Computed values

1. HfWO5 (Pmn2_1), -2% biaxial strain in the (010) plane: PBE (remark: doubtful) direction-averaged hole mass mh (harmonic mean) 1.439 m_e
2. InGaO3 (Cm), +3% uniaxial strain along [001]: PBEsol strain-induced change in total energy 4.225 meV per atom, applied uniaxial stress (σ > 0 for tension) 3.901 GPa
3. α-bismuth ferrite, +3% uniaxial strain along [0001]: rSCAN (remark: not the ground state) magnetic moment per atom 1.00 μB per atom; vs experiment: BiFeO3 (perovskite): saturation moment per atom 0.01 μB (in a saturating field, 5 K, weak ferromagnetism of canted antiferromagnet, epitaxial film, SQUID magnetometry)
4. PbSrHfSnO6 (Pmmm): vdW-DF-cx (remark: doubtful) direction-averaged hole mass mh (harmonic mean) 1.524 m_e
5. CsRbSnF6 (P3m1): optB88-vdW (remark: doubtful: it includes the strain energy of another functional's geometry) formation energy per atom -2.95 eV/atom
6. antiperovskite Ca3NBi (Pm-3m): PBE (remark: doubtful: the gap is so narrow that the bands may be inverted) direction-averaged hole mass mh (harmonic mean) 0.102 m_e
7. CdCePd (P-62m): r2SCAN (remark: doubtful) magnetic moment per atom 0.32 μB per atom
8. niobium pentabromide (NbBr5) (I4/m): optB88-vdW (remark: doubtful: it includes the strain energy of another functional's geometry) formation energy per atom -1.11 eV/atom; vs experiment: NbBr5 (monoclinic): formation enthalpy -556 kJ/mol (298 K)